DFT results

With PET-MAD, harmonic (on a structure that the potential relaxed and DFT didn't), we obtain for NaTaO3 [Im-3] a MLIP-predicted lowest ω$_{opt}$(Γ) (< 0 if imaginary) of 31 cm^-1, a ML-potential frequency of the top Gamma-point phonon excluding the LO shift of 881 cm^-1, a MLIP-predicted frequency of the softest cell-doubling mode (negative for an unstable mode) of 41 cm^-1, a largest imaginary phonon frequency from a machine-learning potential (given as negative, 0 if none) of 0 cm^-1, a MLIP maximum phonon frequency of 911 cm^-1 and a first moment of the normalised phonon DOS from a machine-learned potential of 309 cm^-1.
Calculations on KMnVO4 [I212121, No. 24] with a learned potential, harmonic, on a structure that the potential relaxed and DFT didn't yield a MLIP-predicted lowest ω$_{opt}$(Γ) (< 0 if imaginary) of 73 cm^-1, a ML-potential frequency of the top Gamma-point phonon excluding the LO shift of 831 cm^-1, a MLIP-predicted frequency of the softest cell-doubling mode (negative for an unstable mode) of 25 cm^-1, a largest imaginary phonon frequency from a machine-learning potential (given as negative, 0 if none) of 0 cm^-1, a MLIP maximum phonon frequency of 898 cm^-1 and a first moment of the normalised phonon DOS from a machine-learned potential of 346 cm^-1.
With a learned potential, harmonic, on a structure that the potential relaxed and DFT didn't, we obtain for As$_2$Cd$_3$SnTe$_2$ [Pmc2$_1$] a MLIP-predicted lowest ω$_{opt}$(Γ) (< 0 if imaginary) of 15 cm^-1, a ML-potential frequency of the top Gamma-point phonon excluding the LO shift of 238 cm^-1, a MLIP-predicted frequency of the softest cell-doubling mode (negative for an unstable mode) of 12 cm^-1, a largest imaginary phonon frequency from a machine-learning potential (given as negative, 0 if none) of 0 cm^-1, a MLIP maximum phonon frequency of 242 cm^-1 and a first moment of the normalised phonon DOS from a machine-learned potential of 123 cm^-1.
With PET-OMat, harmonic (on a structure that the potential relaxed and DFT didn't), we obtain for As$_2$BaCu$_5$Fe [P4/mmm] a MLIP-predicted lowest ω$_{opt}$(Γ) (< 0 if imaginary) of -23 cm^-1, a ML-potential frequency of the top Gamma-point phonon excluding the LO shift of 266 cm^-1, a MLIP-predicted frequency of the softest cell-doubling mode (negative for an unstable mode) of -25 cm^-1, a largest imaginary phonon frequency from a machine-learning potential (given as negative, 0 if none) of -25 cm^-1 and a MLIP maximum phonon frequency of 286 cm^-1.
Calculations on BaC$_6$Ca$_3$LiN$_3$ [R3m] with PET-MAD, harmonic (on a structure that the potential relaxed and DFT didn't) yield a MLIP-predicted lowest ω$_{opt}$(Γ) (< 0 if imaginary) of 89 cm^-1, a ML-potential frequency of the top Gamma-point phonon excluding the LO shift of 1877 cm^-1, a MLIP-predicted frequency of the softest cell-doubling mode (negative for an unstable mode) of 60 cm^-1, a largest imaginary phonon frequency from a machine-learning potential (given as negative, 0 if none) of 0 cm^-1, a MLIP maximum phonon frequency of 1943 cm^-1 and a first moment of the normalised phonon DOS from a machine-learned potential of 474 cm^-1.
With a learned potential, harmonic, on a structure that the potential relaxed and DFT didn't, we obtain for Ba$_3$NaNd$_2$Zn$_{12}$ [Imm2] a MLIP-predicted lowest ω$_{opt}$(Γ) (< 0 if imaginary) of 36 cm^-1, a ML-potential frequency of the top Gamma-point phonon excluding the LO shift of 175 cm^-1, a MLIP-predicted frequency of the softest cell-doubling mode (negative for an unstable mode) of 19 cm^-1, a largest imaginary phonon frequency from a machine-learning potential (given as negative, 0 if none) of 0 cm^-1, a MLIP maximum phonon frequency of 176 cm^-1 and a first moment of the normalised phonon DOS from a machine-learned potential of 104 cm^-1.
Calculations on ClF$_5$Sc$_2$ [Amm2] with a learned potential, harmonic, on a structure that the potential relaxed and DFT didn't yield a MLIP-predicted lowest ω$_{opt}$(Γ) (< 0 if imaginary) of 91 cm^-1, a ML-potential frequency of the top Gamma-point phonon excluding the LO shift of 571 cm^-1, a MLIP-predicted frequency of the softest cell-doubling mode (negative for an unstable mode) of 10 cm^-1, a largest imaginary phonon frequency from a machine-learning potential (given as negative, 0 if none) of 0 cm^-1, a MLIP maximum phonon frequency of 660 cm^-1 and a first moment of the normalised phonon DOS from a machine-learned potential of 274 cm^-1.
Calculations on RbBe2F5 [P31m] with PET-MAD, harmonic (on a structure that the potential relaxed and DFT didn't) yield a MLIP-predicted lowest ω$_{opt}$(Γ) (< 0 if imaginary) of 87 cm^-1, a ML-potential frequency of the top Gamma-point phonon excluding the LO shift of 1009 cm^-1, a MLIP-predicted frequency of the softest cell-doubling mode (negative for an unstable mode) of 51 cm^-1, a largest imaginary phonon frequency from a machine-learning potential (given as negative, 0 if none) of 0 cm^-1, a MLIP maximum phonon frequency of 1095 cm^-1 and a first moment of the normalised phonon DOS from a machine-learned potential of 386 cm^-1.